Simulation summary

Q: What does DFT-HSE06 give for Mn3PaO8 [C2/m]?
A: The theoretical band-gap energy is 0.0 eV.

Task: estimate the DFT-r2SCAN result for ZnPaF6 [Fm-3m].
Answer: average volume per atom 19 Å3/atom